Simulation summary

| compound | symmetry | system | functional | remark | ΔE_sub [eV] |
|---|---|---|---|---|---|
| monoclinic Ga3 In5 Se8 | Pm | I dopant on a Se site (site 8 of 8), 1 in 16 | rVV10 | - | 0.70 |
| stannite Cu2ZnGeTe4 | - | Hf dopant on a Zn site, 1 in 4 | r²SCAN+rVV10 | - | 0.45 |
| vysotskite (PdS) | P42/m | Br substituting for S, 1 in 16 | r2SCAN | - | 0.80 |
| orthorhombic Al4 Ga3 P7 | Imm2 | Sn dopant on an Al site (site 1 of 2), 1 in 8 | r2SCAN | - | 2.45 |
| Ga5N2PAs2 | R3m | Te substituting for As (site 2 of 2), 1 in 8 | PBEsol | doubtful | 0.83 |
| Sr2Ni4SnAs3 | P-4m2 | Bi substituting for Sn, 1 in 4 | PBEsol | - | 0.64 |
| Ca2RuIrSn4 | Amm2 | Hf substituting for Ca (next to 3 Ir and 10 Sn), 1 in 8 | LDA | doubtful: it includes the strain energy of another functional's geometry | 1.11 |
| cubic Mo1 Nb2 Ru1 | Fm-3m | Fe dopant on a Mo site, 1 in 8 | HSE06 | doubtful: it includes the strain energy of another functional's geometry | 0.74 |
| LiNbO3-type lithium tantalate | - | Na dopant on a Li site, 1 in 8 | PBEsol | - | 0.73 |
| tetragonal N2 Y1 Zr1 | P4/mmm | In dopant on an Y site, 1 in 8 | r²SCAN+SOC | - | 4.59 |
| Si5C7 | Pmm2 | Bi substituting for Si (site 4 of 5), 1 in 20 | PBEsol | - | 6.65 |
| ZrTe | P-6m2 | Mn substituting for Zr, 1 in 18 | BLYP | doubtful: it includes the strain energy of another functional's geometry | 1.91 |
| monoclinic Cd3 Hg2 Se5 | Cm | Te dopant on a Se site (site 3 of 5), 1 in 15 | SCAN+rVV10 | doubtful: it includes the strain energy of another functional's geometry | 0.42 |
| tetragonal La1 Mg4 Sr3 | P4/mmm | Na dopant on a Sr site (8-fold site), 1 in 12 | PBEsol | - | 0.57 |
| Sc2TiN3 | I4/mmm | P substituting for N (next to 5 Sc and 1 Ti), 1 in 15 | SCAN+rVV10 | - | 4.22 |
| 3R-gallium selenide | - | Zr dopant on a Ga site (site 1 of 2), 1 in 14 | rVV10 | - | 0.69 |